Calculated properties

Compound & Symmetry & Method & Remark & Formation energy referenced to the I$\bar{4}$2m phases of Cu$_{3}$AsSe$_{4}$ and Au$_{3}$AsSe$_{4}$ [meV/atom] \\
\hline
Cu2AuAsSe4 & I-42m & LDA & doubtful: the cell and its end members may not have kept one structure & -0.929 \\